With PET-OMat-S (machine-learned potential), we obtain for trigonal Ga₃PAsSb (P3m1) a mean atomic volume of 25 A^3/atom.